## TiScLa2O6 (space group P4/mmm)
DFT (PBEsol) results
remark: doubtful
magnetic moment per atom: 0.00 μ_B/atom

## K2CoPtF6 (space group P4/mmm)
DFT-LDA results
remark: doubtful: a missing or small moment may come from starting with too little spin, or none
magnetic moment per atom: 0.25 μ_B/atom

## Ni2Pt (space group I4/mmm), at the lattice parameters of FeNi2
DFT (PBEsol) results
magnetic moment per atom: 0.47 μ_B/atom

## full-Heusler Rh2MnGe
DFT (PBE) results
magnetic moment per atom: 1.18 μ_B/atom
experiment: saturation moment per atom 1.07 μB (L21, spontaneous magnetisation at 4.2 or 5 K)

## Sn2Fe (space group P4/mmm)
DFT (PBEsol) results
magnetic moment per atom: 0.54 μ_B/atom

## Pd9PtFeMn (space group P3m1)
LAK results
magnetic moment per atom: 0.90 μ_B/atom

## AuFeOTe (space group Cmme)
HSE06 hybrid DFT results
magnetic moment per atom: 0.00 μ_B/atom

## CrVSe2Te2 (space group P-6m2), -1.5% biaxial strain in the (0001) plane
rev-vdW-DF2 results
magnetic moment per atom: 0.16 μ_B/atom

## Bi2Mn2Ba (space group I4/mmm), under biaxial strain of +1.2% in the (100) plane
r2SCAN meta-GGA results
magnetic moment per atom: 0.00 μ_B/atom

## RuTaBa2O6 (space group P4/mmm), ε_[100] = -2%, uniaxial
DFT (PBEsol) results
magnetic moment per atom: 0.05 μ_B/atom

## grattarolaite (Fe3PO7)
DFT (PBE) results
magnetic moment per atom: 1.36 μ_B/atom

## Heusler-type Mn3Si
DFT (PBE) results
remark: doubtful
magnetic moment per atom: 0.27 μ_B/atom